Calculated properties

S₂Sb₅Se₅ (C2/m, #12)
functional: DFT-r2SCAN
remark: doubtful: it includes the strain energy of another functional's geometry
ΔHf: -0.18 eV atom⁻¹

CuF₃, neutral F vacancy in a sheet, supercell of 32 atoms
functional: DFT-HSE06
remark: doubtful
VBM depth below vacuum: 9.91 eV

NiO₄Ta (110) surface (I4₁md, #109), 7.0 Å slab
functional: DFT-PBEsol
largest atomic spin magnetic moment: 0.778 μ_B

Mg2AgInTe4 (I-42m), Sc substituting for In, 1 in 5
functional: AM05
remark: doubtful: it includes the strain energy of another functional's geometry
substitution energy: -1.40 eV

Mg2Cu3P (P63/mmc), Cd substituting for Mg, 1 in 12
functional: DFT-r2SCAN
near-Fermi-level density of states (DOS, window half-width ≈ 0.4 eV): 0.210 states/eV per atom

Ba₂LaO₆Rh (Fm-3m, #225), S on the O site, sublattice concentration 1/18
functional: DFT-PBEsol
near-Fermi-level density of states (DOS, window half-width ≈ 0.4 eV): 0.434 states/eV per atom
spin polarization P close to the Fermi level: -43.27 %
total spin magnetic moment of the cell: 5.969 μ_B
largest atomic spin magnetic moment: 0.969 μ_B

Bi2AsS2 (C2/m), Sb substituting for Bi (3-fold site), 12.5% Sb
functional: DFT-HSE06
calculated maximum gap around the Fermi energy: 0.781 eV
calculated energy of the lowest unoccupied state relative to the highest occupied state: 0.781 eV

Ba2TaAs3, (100) film, about 13 Å thick (on the ordered crystal's own axes), with Bi for the outermost As
functional: BLYP
calculated band-gap energy: 0.00 eV

Si₂Ta₂V (P4/mbm, #127)
functional: BEEF-vdW
near-Fermi-level density of states (DOS, window half-width ≈ 0.4 eV): 0.641 states/eV per atom

Al₂LaMgPt₄ (R-3m, #166), neutral La-on-Mg antisite, supercell of 32 atoms
functional: r2SCAN+SOC
near-Fermi-level density of states (DOS, window half-width ≈ 0.4 eV): 0.385 states/eV per atom

Nb₅V (110) surface (C2/m, #12), 9.2 Å slab
functional: DFT-r2SCAN
specific surface energy: 2.48 J/m2

Cu₃Ni₂Pt (11-20) surface (P3m1, #156), 3.9 Å slab
functional: HISS
calculated band-gap energy: 0.00 eV

Fe₂GaMn (110) surface (Fm-3m, #225), 4.0 Å slab
functional: MACE-MPA-0 (machine-learned potential)
remark: not the ground state
specific surface energy: 1.69 J/m2

TaV₅W₄ (101) surface (P4/mmm, #123), 9.0 Å slab
functional: DFT-HSE06
remark: doubtful: it includes the strain energy of another functional's geometry
specific surface energy: 3.39 J/m2

CdPbSTe (Pmm2, #25)
functional: r2SCAN+rVV10
calculated energy of the lowest unoccupied state relative to the highest occupied state: 0.027 eV

Hf₅S₅Se₃Te₂ (Cm, #8), 2D sheet, N = 2 layers
functional: optPBE-vdW
remark: doubtful
CBM depth below vacuum: 5.07 eV